Computed values

Formula, Symmetry, Case, Functional, Remark, Electronic density of states near the Fermi level (within about 0.2 eV) [states/eV per atom]
CrMoCN (11-20), "P-6m2, no. 187", 4.2 Å thick film, r2SCAN, doubtful, 0.746
B2 WMo (110), -, 17.8 Å thick film, rev-vdW-DF2, -, 0.665
ScZn3 (0001), "P63/mmc, no. 194", 8.8 Å thick film, PBE, doubtful, 0.567
InGa (110), "Pm-3m, no. 221", 15.0 Å thick film, LDA (VWN), doubtful, 0.394